Calculated properties

1. the third transition state in the aqueous cleavage of the Si-O bond of Si(OPO(OH)2)(OSiH3)2-OSiH3 (a cluster model of SiO2) by acid hydrolysis with H3O⁺, 3 further explicit waters, etchant at 1 mol/L, associative path; at this point: Si-O breaks and H transfer: B3LYP-D4/C-PCM Si-O bond distance (bond to the leaving group) 2.062 Å, imaginary-mode frequency ν_i (magnitude) 373 1/cm